First-principles data

As on Ga's site near the interface of Al2O3 on As-terminated In0.5Ga0.5As(001), 8.3 Å into the In0.5Ga0.5As from interface 1, the upper As-terminated (001) face of In0.5Ga0.5As against Al2O3 by TASK (remark: one site in one model; shallow levels aren't counted) → equilibrium charge state with E_F = E_VBM of In0.5Ga0.5As 2 e, thermodynamically stable charge state at E_F = E_CBM in In0.5Ga0.5As 0.00 e